First-principles data

At the DFT-r2SCAN level, Li18Cd11Sn9SbHS39 (P1) shows a modulus of rigidity (G) of 15 GPa and a modulus of elasticity of 40 GPa.
At the r²SCAN+rVV10 level, Cd<sub>3</sub>Bi<sub>2</sub>OF<sub>10</sub> (Pm, No. 6) shows a modulus of rigidity (G) of 32 GPa and a modulus of elasticity of 85 GPa.
According to DFT-r2SCAN, VWC (Pna21) has a modulus of rigidity (G) of 163 GPa and a modulus of elasticity of 415 GPa.
According to r²SCAN+rVV10, Ta<sub>2</sub>Ag<sub>3</sub>Cs<sub>6</sub>SbTe<sub>8</sub>Se<sub>4</sub> (Fddd, No. 70) has a modulus of rigidity (G) of 5 GPa and a modulus of elasticity of 15 GPa.